1. monoclinic B1 Cd1 Na1 O3 (C2/c, monoclinic), on the lattice of NaMgBO3: LAK electron effective mass 0.46 electron masses
2. trigonal Cu1 Ni1 Se2 (P3m1, trigonal), -1% biaxial strain in the (0001) plane: PET-OMat-S (machine-learned potential) volume 19 Å³ per atom
3. trigonal Ge4 Si1 Sn3 (P3m1, trigonal), -3.6% biaxial strain in the (11-20) plane: PET-OMAD-S+D3(BJ) (machine-learned potential) volume 25 Å³ per atom
4. orthorhombic Al3 B5 C1 (Amm2, orthorhombic): GGA-PBE formation energy 0.1 eV per atom
5. trigonal Al1 Ga1 N2 (P3m1, trigonal), -2.4% biaxial strain in the (0001) plane: DFT-LDA calculated band gap 3.3 eV
6. tetragonal C1 N1 Ti2 (P4/mmm, tetragonal): GGA-PBEsol volume 10 Å³ per atom
7. Si2GeSn (P3m1), -3% uniaxial strain along [11-20]: GFN1-xTB (tight binding) energy relative to the unstrained cell 6.234 meV/atom, uniaxial stress, positive in tension -2.564 GPa
8. orthorhombic Co1 Fe2 Ni1 (Pmm2, orthorhombic), on the lattice of Fe2PdNi: DFT-LDA magnetic moment 1.8 μB per atom